Computed values

HISS run on normally bonded Si-Si pair close to the interface in SiO2-on-Si(001) model 3, d = 1.6 Å into Si from interface 1, site coordinated by 1 O and 3 Si atoms (remark: one site in one model; one charge is only metastable; the same calculation in HSE06 missed its lab check) finished: ε(+2/0) − E_VBM, Si = -0.43 eV, ε(+1/0) − E_VBM, Si = -0.88 eV